| Crystal | Space group | System | Method | Result |
|---|---|---|---|---|
| Ge5Sn7 | Cm | - | r2SCAN meta-GGA | electronic density of states near the Fermi level (within about 0.4 eV) 0.105 states/eV per atom |
| Ge2 Pb1 Si1 | No. 156 | fixed SnSiGe$_2$ cell | WC | electronic density of states near the Fermi level (within about 0.4 eV) 0.144 states/eV per atom |
| C6 Si1 Ta5 V2 | No. 160 | - | DFT (PBEsol) | electronic density of states near the Fermi level (within about 0.4 eV) 0.465 states/eV per atom |
| C6 Nb1 Ta5 | No. 47 | (001) plane strained biaxially by +1.5% | DFT-LDA | electronic density of states near the Fermi level (within about 0.4 eV) 0.325 states/eV per atom |
| L10 iron palladium | - | non-spin-polarized | r2SCAN meta-GGA | electronic density of states near the Fermi level (within about 0.4 eV) 2.042 states/eV per atom |
| Mo2 Re1 Se8 W1 | No. 25 | - | PBE+D3(BJ) | electronic density of states near the Fermi level (within about 0.4 eV) 0.227 states/eV per atom |
| Sn2Si4C5Ge | P3m1 | -3% biaxial strain in the (0001) plane | rev-vdW-DF2 | electronic density of states near the Fermi level (within about 0.4 eV) 0.137 states/eV per atom; strain energy E$_s$ 32.67 meV/atom; mean biaxial stress (tension positive) -13.09 GPa |
| Co1 Ir1 | No. 166 | - | WC | electronic density of states near the Fermi level (within about 0.4 eV) 1.283 states/eV per atom; highest spin moment of any atom 1.447 μ_B |